Simulation summary

formula & system & method & remark & top of the occupied states relative to that of the polar orthorhombic Pca2_1 film, anion-aligned [eV] & CBM position referenced to the CBM of the polar Pca21 film, using anion alignment [eV] \\
\hline
Ba-doped antipolar orthorhombic Pbca Hf$_{0.5}$Zr$_{0.5}$O$_{2}$ with 3.12% Ba on the cation sites and 1.56% charge-compensating O vacancies on the O sites & clamped to the polar phase's (111) plane at -1% biaxial strain, in its own lowest orientation, one quasi-random Zr16Hf15BaO63 cell & HSE06 on r2SCAN+rVV10 geometries & not checked against measurements & -0.09 & 0.05 \\
ZrO$_{2}$ in the antipolar orthorhombic phase, space group Pbca (No. 61) & clamped to the polar phase's (011) plane at 0% biaxial strain, in its own lowest orientation & HSE06 on r2SCAN+rVV10 geometries & not checked against measurements & -0.13 & -0.16 \\
ZrO$_{2}$:Sc (12.5 cat%) in the monoclinic P21/c phase with compensating V_O on 3.12% of sites & clamped to the polar phase's (001) plane at -2% biaxial strain, in its own lowest orientation, one quasi-random Zr28Sc4O62 cell & HSE06 on r2SCAN+rVV10 geometries & not checked against measurements; the polar phase is strongly distorted & -0.18 & -0.36 \\
tetragonal (P42/nmc) HfO2 with La on 6.25% of the cation sites and compensating vacancies on 1.56% of the O sites & clamped to the polar phase's (111) plane at -1% biaxial strain, in its own lowest orientation, one quasi-random Hf30La2O63 cell & HSE06 on r2SCAN+rVV10 geometries & not checked against measurements; the tetragonal cell is distorted, and is tetragonal only on average & 0.02 & 0.77 \\
non-polar orthorhombic Hf$_{0.5}$Zr$_{0.5}$O$_{2}$ (space group Pbcn) co-doped with 6.25 cat.% Al and 6.25 cat.% Ta & clamped to the polar phase's (001) plane at -2% biaxial strain, in its own lowest orientation, one quasi-random Hf14Zr14Al2Ta2O64 cell & HSE06 on r2SCAN+rVV10 geometries & not checked against measurements & -0.36 & 0.03 \\
tetragonal (P42/nmc) ZrO2 with La on 12.5% of the cation sites and compensating vacancies on 3.12% of the O sites & clamped to the polar phase's (001) plane at 0% biaxial strain, in its own lowest orientation, one quasi-random Zr28La4O62 cell & HSE06 on r2SCAN+rVV10 geometries & not checked against measurements; the polar phase is strongly distorted & -0.17 & 0.14 \\
La-doped antipolar orthorhombic Pbca ZrO$_{2}$ with 6.25% La on the cation sites and 1.56% charge-compensating O vacancies on the O sites & clamped to the polar phase's (111) plane at +2% biaxial strain, in its own lowest orientation, one quasi-random Zr30La2O63 cell & HSE06 on r2SCAN+rVV10 geometries & not checked against measurements & -0.06 & 0.26 \\